interstitial oxygen impurity at the asymmetric Σ75 (3 -4 0)/(2 -11 10) grain boundary with 52.2° misorientation in RuAl (CsCl structure), site ranked 2 of 127 from the most stable by a learned potential, 0.75 solute atoms per nm² by GGA-PBEsol (remark: not checked against measurements; it moved off that site as it relaxed) → impurity segregation energy measured from its most stable position in bulk RuAl (negative if trapped) -1.89 eV